{"compound": "gaseous phosphorus trichloride (PCl3)", "system": "P atom (bonded to 3 Cl), isolated molecule", "method": "RPBE ΔSCF on r2SCAN+rVV10 geometries", "binding energy Eb of the phosphorus 2p3/2 level with respect to the vacuum level on a scale anchored to one measured peak [eV]": 139.63, "ΔEB(P 2p3/2) relative to P bound to 3 H in PH3(g) [eV]": 2.59}